First-principles data

Q: What does r2SCAN meta-GGA give for an O atom (bonded to 3 Ga; 2.82 Å from the defect) at an O vacancy (charge 0; the missing O was bonded to 1 In and 2 Ga; nearest metals In at 1.2 Å, Ga at 1.6 Å, Ga at 3.2 Å, Ga at 3.3 Å and Ga at 3.4 Å) in amorphous 1:4:1 indium-gallium-zinc oxide (remark: not checked against measurements; a learned potential made the glass; includes a lasting rearrangement of the glass; with the core hole its sign may differ)?
A: The initial-state ΔBE(O 1s) vs. the O mean in the defect-free film is 0.50 eV and the O 1s BE shift (initial state only, same atom, defective minus pristine) is 0.15 eV.

Q: What does r2SCAN+rVV10 on rescaled PBEsol geometries give for a (221)-oriented NTi surface (Fm$\bar{3}$m, #225) (unreconstructed, vicinal to Ti-terminated (111), second-lowest-energy step-edge termination (PBEsol, midway chemical potentials), least-coordinated atom Ti with 2 neighbours, deficit of 0.33 N atoms per period relative to bulk and terraces) (remark: not checked against measurements; run without spin, though a magnetic state lies lower)?
A: The work function Φ is 4.10 eV.
Experiment gives NTi (Fm-3m) a work function of 3.74 eV.

Task: estimate the HSE06 on r2SCAN geometries result for α-Ga$_2$O$_3$ (R-3c) doped with Si on 3.12% of the Ga sites (1.3×10²¹ cm⁻³) (neutral dopants in a periodic supercell, undoped r2SCAN lattice parameters, without SOC) (remark: not checked against measurements).
Answer: Fermi velocity relative to that of the undoped band, corrected for supercell zone folding 1.01, Bloch spectral weight of the unfolded band at the Fermi level E$_F$ 99 %, fraction of the band's weight on silicon at the Fermi surface 0.8 % and host band weight on the substitution site before doping (at the Fermi surface) 1.6 %

Task: estimate the r2SCAN meta-GGA result for a free-standing 1.18 nm diameter [110] nanowire of Os2Al3 (I4/mmm) (35 atoms per repeat, as Al21Os14) (remark: partly reconstructed from the ideal cut; magnetic here, unlike the bulk, perhaps spuriously).
Answer: mean relative bond-length change Δd/d$_0$ on relaxing the ideal bulk-truncated structure -1.0 % and maximum internuclear distance across the wire 10.9 angstrom

Task: estimate the LAK on r2SCAN geometries result for an O atom (bonded to 2 In and 2 Ga; 2.76 Å from the defect) at an O vacancy with one H 2.8 Å away (charge -1; as H on metal; the missing O was bonded to 3 In; the metals nearest to the vacant site are In at 1.9 Å, In at 2.0 Å, In at 2.5 Å, In at 3.1 Å and In at 3.2 Å) in amorphous 4:2:3 indium-gallium-zinc oxide (remark: such values missed their lab check; a learned potential made the glass; metals trap two of the electrons, and in HSE06 such forms are almost never as stable as charge +1).
Answer: C_Q (e²qQ/h) of ¹⁷O -2.05 MHz

Q: What does r2SCAN with a full core hole give for a hydroxyl's O at interstitial H (charge +1) in amorphous 2:1:3 indium-gallium-zinc oxide (remark: such values missed their lab check; a learned potential made the glass; some sites include a lasting rearrangement of the glass)?
A: The dispersion (1 s.d.) of oxygen K-edge X-ray absorption centroids across 29 sites is 0.26 eV, the normalized first moment of the O K-edge XAS (528 to 548 eV, 1 eV broadening, aligned to the measured ZnO peak), averaged across the 8 sites with bonds to 2 In and 1 Zn is 539.18 eV, the centroid of the O K-edge X-ray absorption spectrum between 528 and 548 eV, broadened by 1 eV, aligned to the experimental peak of ZnO and averaged over the 3 sites where O is coordinated by 3 In is 539.24 eV, the O K-edge NEXAFS centroid position (528 to 548 eV, broadened by 1 eV, energy axis calibrated on the experimental ZnO peak, mean of the 5 absorbing sites with a first coordination shell of 1 In, 1 Ga and 1 Zn) is 539.43 eV, the normalized first moment of the O K-edge XAS (528 to 548 eV, 1 eV broadening, aligned to the measured ZnO peak), averaged across the 5 sites with bonds to 1 In and 2 Zn is 539.51 eV and the centroid of the O K-edge X-ray absorption spectrum between 528 and 548 eV, broadened by 1 eV, aligned to the experimental peak of ZnO and averaged over the 5 sites where O is coordinated by 3 Zn is 539.55 eV.

Q: What does HISS give for a $\mathrm{Ag_{Ga}}$ center in AsGa (N↑ − N↓ equivalent to 1 μB at q = -1 and 0 μB at q = -2)?
A: The ΔQ in the one-dimensional configuration coordinate diagram (-1/-2) is 2.13 amu^½ Å and the maximum ionic displacement between the -1 and -2 charge states is 0.08 angstrom.

Q: What does PW6B95-D3(BJ)//ωB97X-D3(BJ) give for the exit-channel complex of the gas-phase InHF$_2$ + AlH$_3$ → InH$_2$F + AlH$_2$F ligand exchange (total electron spin 0) (remark: not checked against measurements)?
A: The relative enthalpy at 298 K (vs. separated reactants) is -339.7 kJ mol⁻¹.